Calculated properties

Calculations on a hafnium-site vacancy in monoclinic HfO2 (P21/c) (total magnetic moment 1 μB for q = -1 and 0 μB for q = -2, metastable configuration at q = -2) with HISS (remark: one charge is never the lowest (negative U); such values missed their lab check) yield a vertical luminescence energy for conduction-band electron capture, initial defect charge -1 of 1.49 eV and a vertical absorption energy for exciting an electron from the defect at charge -2 to the conduction band of 5.49 eV.